When the etch step (*O)3ZrF + HF(g) + H2O(g) → (*O)2ZrF2···*OH + H2O(g) (HF adding across the Zr-O back bond, with H2O as the proton's relay; Zr in place of the reacting Si atom) on α-cristobalite SiO<sub>2</sub>(101) at a single-silanol coverage of 4.9 groups/nm² (simulation cell of 1.63 nm²) is calculated with rev-vdW-DF2//r2SCAN+rVV10 (remark: not checked against measurements; a better way to the gas may need less), the energy required to desorb the volatile reaction product is 0.80 eV.